DFT results

Task: estimate the transition-state theory on r²SCAN+rVV10 result for the reaction O-H* + MoO2Br2 → O-MoOBr2(OH)* on a-Ta₂O₅ with a surface OH coverage of 4.7 per nm² (1.27 nm² slab cell, gas phase at 10 Pa) (remark: this method missed its lab check on sticking probabilities; a higher saddle may lie on the way; includes a surface proton's move; one patch of a glass that a learned potential made; other bonds change too; the product can fall back, so it assumes a further step that takes 1 s; the slab has a lower form; with estimated vibrations).
Answer: base-10 logarithm of the per-site net rate in s⁻¹ at 150 °C, assuming no competing reactions 0.1, base-10 logarithm of the per-site net rate in s⁻¹ at 250 °C, assuming no competing reactions -0.3, base-10 logarithm of the per-site net rate in s⁻¹ at 350 °C, assuming no competing reactions -2.3 and base-10 logarithm of the per-site net rate in s⁻¹ at 450 °C, assuming no competing reactions -3.9

Q: What does transition-state theory on rev-vdW-DF2//r²SCAN+rVV10 give for the reaction O-H* + HfCl4 → O-HfCl3* + HCl at a full inhibitor layer of bis(dimethylamino)dimethylsilane (bound by SiMe2(NMe2)2 + H* → SiC4H12N* + C2H7N; 0.7 per nm²) on methyl-terminated amorphous SiO₂ with residual OH (2.8 Si-CH₃ and 1.4 OH per nm²), a model of SiOCH (1.45 nm² slab cell, gas phase at 10 Pa) (remark: not checked against measurements; one patch of a glass that a learned potential made; the slab may have a lower form; with estimated vibrations)?
A: The base-10 logarithm of the per-site net rate in s⁻¹ at 150 °C, assuming no competing reactions is -2.8, the base-10 logarithm of the per-site net rate in s⁻¹ at 250 °C, assuming no competing reactions is -2.3 and the base-10 logarithm of the per-site net rate in s⁻¹ at 350 °C, assuming no competing reactions is -1.9.

Task: estimate the transition-state theory on optB88-vdW//r²SCAN+rVV10 result for the reaction EtI → I* + C2H5* (EtI = iodoethane) on a-HfO₂ with a surface OH coverage of 6.7 per nm² (1.19 nm² slab cell, gas phase at 10 Pa) (remark: r2SCAN+rVV10 missed its lab check on sticking probabilities; one patch of a glass that a learned potential made; the product can fall back, so it assumes a further step that takes 1 s; with estimated vibrations).
Answer: base-10 logarithm of the per-site net rate in s⁻¹ at 150 °C, assuming no competing reactions -2.9, base-10 logarithm of the per-site net rate in s⁻¹ at 250 °C, assuming no competing reactions -2.3, base-10 logarithm of the per-site net rate in s⁻¹ at 350 °C, assuming no competing reactions -2.8 and base-10 logarithm of the per-site net rate in s⁻¹ at 450 °C, assuming no competing reactions -4.1

Task: estimate the transition-state theory on r²SCAN+rVV10 result for the reaction hexyne → C6H10* (in which the surface's Si-N bond parts; hexyne = 3-hexyne) on non-crystalline Si₃N₄ with 4.3 surface NH₂ and 4.3 surface NH per square nanometer (1.16 nm² slab cell, gas phase at 10 Pa) (remark: this method missed its lab check on sticking probabilities; its edge-sharing tetrahedra may be unusually reactive; one patch of a glass that a learned potential made; the adsorbed and transition states count from slightly different forms of the surface; the reference surface relaxed to a lower form; the slab has a lower form; the surface rearranged as it relaxed; with estimated vibrations).
Answer: base-10 logarithm of the per-site net rate in s⁻¹ at 150 °C, assuming no competing reactions -16.9, base-10 logarithm of the per-site net rate in s⁻¹ at 250 °C, assuming no competing reactions -13.9, base-10 logarithm of the per-site net rate in s⁻¹ at 350 °C, assuming no competing reactions -11.9 and base-10 logarithm of the per-site net rate in s⁻¹ at 450 °C, assuming no competing reactions -10.4

Task: estimate the transition-state theory on rev-vdW-DF2//r²SCAN+rVV10 result for the reaction CHO2* → CHO* + O* at a full inhibitor layer of HCOOH (bound by HCOOH → CHO2* + ½ H2; 7.2 per nm²) on bare Mo(110) surface (cell footprint 1.54 nm²) (remark: r2SCAN+rVV10 missed its lab check on layers' densities and losses; the product can fall back, so it assumes a further step that takes 1 s; the products may lie far above their lowest places; with estimated vibrations).
Answer: base-10 logarithm of the per-site net rate in s⁻¹ at 150 °C, assuming no competing reactions -17.7, base-10 logarithm of the per-site net rate in s⁻¹ at 250 °C, assuming no competing reactions -14.4, base-10 logarithm of the per-site net rate in s⁻¹ at 350 °C, assuming no competing reactions -12.2 and base-10 logarithm of the per-site net rate in s⁻¹ at 450 °C, assuming no competing reactions -10.5

Q: What does transition-state theory on rev-vdW-DF2//r²SCAN+rVV10 give for the reaction O-H* + RuCpEt(CO)2 → O-Ru(C5H5)(CO)2* + C2H6 (RuCpEt(CO)2 = dicarbonyl(cyclopentadienyl)(ethyl)ruthenium) on TiN(111) + 1 ML O (next-layer N sites) + 1/3 ML H (on O) (0.93 nm² slab cell, gas phase at 10 Pa) (remark: this method missed its lab check on sticking probabilities; a structure isn't fully relaxed; with estimated vibrations)?
A: The base-10 logarithm of the per-site net rate in s⁻¹ at 150 °C, assuming no competing reactions is -24.0, the base-10 logarithm of the per-site net rate in s⁻¹ at 250 °C, assuming no competing reactions is -19.9, the base-10 logarithm of the per-site net rate in s⁻¹ at 350 °C, assuming no competing reactions is -17.1 and the base-10 logarithm of the per-site net rate in s⁻¹ at 450 °C, assuming no competing reactions is -15.1.

Task: estimate the transition-state theory on rev-vdW-DF2//r²SCAN+rVV10 result for the reaction HfCpCl3 → C5H4Cl3Hf* + H* (by C-H scission; HfCpCl3 = trichloro(cyclopentadienyl)hafnium) at a full inhibitor layer of acetylacetone (enol) (bound by Hacac → C5H7O2* + ½ H2; 2.5 per nm²) on bare Ru(0001) surface (1.57 nm² slab cell, gas phase at 10 Pa) (remark: not checked against measurements; assumes that the H is carried off; the inhibitors move aside, over an unknown barrier; with estimated vibrations).
Answer: base-10 logarithm of the per-site net rate in s⁻¹ at 150 °C, assuming no competing reactions -2.4, base-10 logarithm of the per-site net rate in s⁻¹ at 250 °C, assuming no competing reactions -2.3 and base-10 logarithm of the per-site net rate in s⁻¹ at 350 °C, assuming no competing reactions -2.2

Q: What does transition-state theory on HSE06-D3(BJ)//r²SCAN+rVV10 give for the reaction [C6H6N]* + MoO2Cl2 → Cl* + [C6H6N]MoO2Cl at a full inhibitor layer of aniline (bound by aniline + OH* → C6H6N* + H2O; 4.5 per nm²) on a-Al₂O₃ with a surface OH coverage of 7.2 per nm² (1.11 nm² slab cell, gas phase at 10 Pa) (remark: not checked against measurements; from a constrained structure, not a true saddle; one patch of a glass that a learned potential made; the constraint may raise the top; the slab has a lower form; with estimated vibrations)?
A: The base-10 logarithm of the per-site net rate in s⁻¹ at 250 °C, assuming no competing reactions is -11.5, the base-10 logarithm of the per-site net rate in s⁻¹ at 400 °C, assuming no competing reactions is -9.0 and the base-10 logarithm of the per-site net rate in s⁻¹ at 550 °C, assuming no competing reactions is -7.4.

Task: estimate the transition-state theory on rev-vdW-DF2//r²SCAN+rVV10 result for the reaction Mo(cht)(CO)3 → Mo(cht)(CO)2* + CO* (Mo(cht)(CO)3 = tricarbonyl(cycloheptatriene)molybdenum) at a full inhibitor layer of acetic acid (bound by AcOH → C2H3O2* + ½ H2; 7.4 per nm²) on bare W(110) (1.48 nm² cell, gas at 10 Pa) (remark: not checked against measurements; from a constrained structure, not a true saddle; the final products' energy is unknown; with estimated vibrations).
Answer: base-10 logarithm of the per-site net rate in s⁻¹ at 150 °C, assuming no competing reactions -77.3, base-10 logarithm of the per-site net rate in s⁻¹ at 250 °C, assuming no competing reactions -63.4 and base-10 logarithm of the per-site net rate in s⁻¹ at 350 °C, assuming no competing reactions -53.9